DFT results

rhombohedral Ba4PdN2Br in R-3m was studied in r²SCAN+rVV10, where its K_0 equals 44 GPa.
tetragonal MgV3O4 in P-4m2 was studied in r2SCAN, where its K_0 equals 184 GPa.
tetragonal Y3Pa4C10 in I4/mmm was studied in r2SCAN, where its K_0 equals 154 GPa.
Within r2SCAN, tetragonal Ti3Si2 in P4/mbm is found to have a K_0 of 153 GPa.
Within r2SCAN, Li3Ga3Te2S4 in I-42d is found to have a K_0 of 40 GPa.
rhombohedral Hg4InGa7O16 in R-3m was studied in r²SCAN+rVV10, where its K_0 equals 175 GPa.
BeGa5SiBAs8 in P-42m was studied in r2SCAN, where its K_0 equals 81 GPa.
orthorhombic CuMg2AlS4 in Pmn2_1 was studied in r2SCAN, where its K_0 equals 70 GPa.
cubic VCo3 in Pm-3m was studied in PBEsol, where its K_0 equals 280 GPa.
As measured, SnO2 (P42/mnm) has a bulk modulus of 205 GPa. Within r2SCAN, rutile tin(IV) oxide is found to have a K_0 of 207 GPa.
tetragonal Sr4Cd4SbAs3F4 in P4mm was studied in r²SCAN+rVV10, where its K_0 equals 54 GPa.
hexagonal Lu6CuSn2 in P-62m was studied in r²SCAN+rVV10, where its K_0 equals 70 GPa.
Within r2SCAN, tetragonal aluminium antimonate (AlSbO4) in I4_1md is found to have a K_0 of 222 GPa.
Within r2SCAN, cubic TaOs4Al3 in Im-3m is found to have a K_0 of 271 GPa.
Within r2SCAN, RbC9 in C2/m is found to have a K_0 of 103 GPa.
Within r2SCAN, tetragonal Th2Hf2Cu2O in I4/mmm is found to have a K_0 of 100 GPa.
Within r2SCAN, tetragonal Na4Mg3CdZn4Al4S16 in I-4 is found to have a K_0 of 57 GPa.
Within r2SCAN, hexagonal Nb5GaSn3 in P6_3/mcm is found to have a K_0 of 160 GPa.
rhombohedral Ba7SrPb4Ti4O24 in R-3m was studied in r2SCAN, where its K_0 equals 150 GPa.
WTe3O12 in R-3 was studied in r²SCAN+rVV10, where its K_0 equals 127 GPa.
orthorhombic Nd2PtSi3 in Fmmm was studied in PBEsol, where its K_0 equals 113 GPa.
eta-Hf3N2 in R-3m was studied in r²SCAN+rVV10, where its K_0 equals 227 GPa.
Within r²SCAN+rVV10, rhombohedral KInO2 in R-3m is found to have a K_0 of 105 GPa.
Within r2SCAN, tetragonal Ta4NiP in P4/mcc is found to have a K_0 of 235 GPa.